Calculated properties

The (110) surface of HfTaC2 in P4/mmm (4.5 Å film) was studied in PBEsol, where its vacuum work function equals 3.22 eV.

A two-dimensional structure of ordered SnPtSe₁.₅S₂.₅ was studied in rev-vdW-DF2 (remark: doubtful), where its electron affinity χ equals 5.00 eV.

the Ca₂N(112̄0) surface in R3̄m (t_film = 8.9 Å) was studied in LDA (remark: doubtful: it includes the strain energy of another functional's geometry), where its surface formation energy equals 0.96 J m⁻².

Within r2SCAN+rVV10, a (110) slab of InSb (~9 Å thick, outermost Sb replaced by P) is found to have an ionisation energy of 5.06 eV.